Calculated properties

BiCrO4 (space group Cmmm) by r2SCAN+U → E_form -1.6 eV/atom
Ca2CoGa4Ge2 (space group I4/mmm) by r²SCAN → E_form -0.4 eV/atom
Cu2ZrSb2O4Se2 (space group I4/mmm) by r²SCAN → E_form -1.4 eV/atom
Zr2ON2 (space group Pnma) by r²SCAN → E_form -2.3 eV/atom
Ti4Mo2Au3C3 (space group C2/c) by r²SCAN → E_form -0.5 eV/atom
UCrC2 (space group Pnma) by r²SCAN → E_form -0.2 eV/atom
AgHgI3 (space group C2/m) by r2SCAN+rVV10 → E_form -0.3 eV/atom
SrPtPuO6 (space group P-31c) by r²SCAN → E_form -2.1 eV/atom
YbFeRhGe2 (space group I-4m2) by r²SCAN → E_form -0.6 eV/atom
Ga3Cm(BO3)4 (space group R32) by r²SCAN → E_form -2.6 eV/atom
TiRhZn2 (space group F-43m) by r²SCAN → E_form -0.5 eV/atom
MnFe5Co6 (space group Immm) by r²SCAN → E_form -0.2 eV/atom
Zr2Pd4Pt3 (space group C2/m) by r²SCAN → E_form -0.8 eV/atom
La2Rh4Sn3As (space group P-4m2) by r²SCAN → E_form -0.8 eV/atom
CeOs4B4 (space group P42/n) by r²SCAN → E_form -0.5 eV/atom
Pb2YSbO6 (space group C2/m) by r²SCAN → E_form -2.1 eV/atom
LaY2Ag3 (space group P4/mmm) by r²SCAN → E_form -0.3 eV/atom
Hf2TiPd4P4 (space group Pm) by r²SCAN → E_form -1.0 eV/atom
La4Mg3Co (space group P4/mmm) by r²SCAN → E_form -0.1 eV/atom
TaCoAs (space group Pnma) by r²SCAN → E_form -0.4 eV/atom
Sc2ZrPt2 (space group P4/mbm) by r²SCAN → E_form -1.0 eV/atom
NbNiGe2 (space group P4/nmm) by r²SCAN → E_form -0.4 eV/atom
FeNi5Pt2 (space group I4/mmm) by r²SCAN → E_form -0.1 eV/atom
In3NpCl7 (space group Cm) by r2SCAN+rVV10 → E_form -1.6 eV/atom